At the PBE+D3(BJ) level, MoSeTe (space group P63mc) (under +1% of biaxial strain in the (0001) plane) shows a lattice parameter a of 3.420 Å and a unit-cell edge length c of 13.10 Å. According to DFT (PBE), TaVP2 (space group Imm2, No. 44) (remark: doubtful) has an electronic density of states near the Fermi level (within about 0.2 eV) of 0.225 states/eV per atom. According to MACE-MPA-0+D3(BJ) (machine-learned potential), TiSn2S4Se2 (space group Cm, No. 8) has a volume per atom of 22 Å3/atom. At the DFT (PBEsol) level, a neutral vacant As site (site 1 of 5) in Ga6PAs5 (space group P3m1, No. 156) (36-atom supercell, elemental reference states) (remark: doubtful) shows a ΔEf of 3.1 eV. At the PET-OMat-S (machine-learned potential) level, GaAl3Sb3As (space group Amm2, No. 38) shows a volume per atom of 29 Å3/atom. At the RPBE level, the (110) face of HfTiNbN3 (space group I4mm, No. 107) (4.4 Å slab) shows an electronic density of states near the Fermi level (within about 0.2 eV) of 0.530 states/eV per atom. According to PBE+D3(BJ), a 2D sheet of BiSbSeTe2 (space group R3m, No. 160) (1L) has an E_form of -0.2 eV per atom. At the DFT (PBE) level, a neutral P vacancy (site 4 of 6) in InGa3Al2P6 (space group P3m1) (36-atom cell) shows an average outward relaxation of the first-neighbor shell around the defect of -0.181 Å and a largest displacement of a host atom of 0.266 Å. At the DFT (r2SCAN) level, MnFePt6 (space group Fm-3m, No. 225) (remark: not the ground state) shows a volume per atom of 15 Å3/atom. According to DFT (PBEsol), the (111) face of L12 HfIr3 (4.5 Å slab) has a specific surface energy of 2.7 J/m². At the DFT (PBEsol) level, the (110) surface of MnCoAlSi (space group F-43m) (5.9 Å film) (remark: doubtful) shows an E_vac − EF of 4.9 eV. At the DFT (PBE) level, a Sb-for-Se substitution in a sheet of Sn2PtS4Se2 (1-in-6 replacement) shows a substitution energy of 1.3 eV. At the DFT (PBEsol) level, an O-for-N substitution in BN (space group F-43m, No. 216) (1-in-27 replacement) (remark: doubtful) shows a net spin magnetization integrated over the cell of 0.408 Bohr magnetons and a largest atomic spin magnetic moment of 0.014 Bohr magnetons. According to GLLB-SC, a 2D sheet of SbPO4 has a computed band gap of 7.5 eV. According to PET-MAD-S 1.6 (machine-learned potential), the (111) face of cuprite (Cu2O) (7.3 Å slab) has a specific surface energy of 1.0 J/m². At the TPSS level, the (10-10) face of CdS (space group P63mc, No. 186) (10.9 Å slab) shows an ionization potential (IP) of 5.8 eV. When CdS (phase not stated) is measured, the ionisation energy is 7.26 eV (photothreshold). At the DFT (r2SCAN) level, Th2SiGeO8 (space group I-4m2, No. 119) shows a static εr of 13. At the HSE06@PBE level, MgCdZnO3 (space group P3m1, No. 156) shows a computed band gap of 2.5 eV. According to DFT (LDA), a neutral Sb-on-In antisite (site 6 of 6) in In6AsSb5 (space group P3m1) (36-atom cell) (remark: doubtful) has a net spin magnetization integrated over the cell of 0.199 Bohr magnetons and a largest atomic spin magnetic moment of 0.042 Bohr magnetons. At the PET-OMat-S+D3(BJ) (machine-learned potential) level, Cd2ZnCl6 (space group C2/m, No. 12) shows a Hill shear modulus of 10.07 GPa, an isotropic Young's modulus in the Voigt–Reuss–Hill (VRH) scheme of 26.13 GPa and a νH of 0.297. According to rev-vdW-DF2, SiGeC2O8 (space group P1, No. 1) has a me* of 0.95 m_0. According to DFT (PBE), an Y-for-Ca substitution in SrCaF4 (space group P4/mmm, No. 123) (1-in-4 replacement) has a computed max. energy gap near EF of 6.364 eV and a computed electronic gap between occupied and empty levels of 0.000 eV. According to HSE06@PBE, a sheet of HfZr2S6 (space group C2/m) (1 layer) has a computed band gap of 2.1 eV. At the DFT (PBEsol) level, a neutral vacant Cr site in CrMoN2 (space group Pmm2, No. 25) (32-atom supercell, elemental reference states) shows a ΔEf of 1.1 eV. According to DFT (PBEsol), a neutral O vacancy (6-fold site) in Sr2ZrTiO6 (space group I4/m) (30-atom cell) (remark: doubtful) has a net spin magnetization integrated over the cell of 0.385 Bohr magnetons and a largest atomic spin magnetic moment of 0.053 Bohr magnetons. At the DFT (PBE) level, a (001) slab of Fe2Co (~12 Å thick ({110} of the parent cubic lattice)) shows a lattice parameter a of 2.833 Å, a b-axis lattice constant of 4.035 Å, a mean nearest-neighbour (NN) spacing of 2.431 Å and a z_max − z_min of the atomic positions of 9.958 Å. According to PET-MAD-S 1.6 (machine-learned potential), HgZnS2 (space group P3m1, No. 156) has a lowest ω_opt(Γ) (< 0 if imaginary) of 37.71 1/cm. According to HSE06@PBE, a N-for-O substitution (next to 2 Si and 1 Sn) in SnSi3O8 (space group Cmmm, No. 65) (N doping level: 12.5%) has a computed max. energy gap near EF of 3.016 eV, a computed electronic gap between occupied and empty levels of 2.180 eV, a net spin magnetization integrated over the cell of 1 Bohr magnetons and a largest atomic spin magnetic moment of 0.269 Bohr magnetons. At the DFT (PBE) level, a neutral vacant Hf site in HfZr (space group P-6m2, No. 187) (Zr-rich environment, 36 atoms per supercell) (remark: doubtful: it includes the strain energy of another functional's geometry) shows a ΔEf of 2.0 eV. At the MACE-MPA-0 (machine-learned potential) level, neutral O in an interstitial position in Ti5C2N3 (space group R-3m, No. 166) (40-atom supercell, elemental reference states) shows a ΔEf of 1.6 eV. At the WC level, a 2D sheet of HfZrSe6 (remark: doubtful) shows an electron affinity of 5.1 eV. According to MACE-MPA-0 (machine-learned potential), the (100) face of MoGeSi (space group I4mm, No. 107) (11.5 Å slab) has a specific surface energy of 2.1 J/m².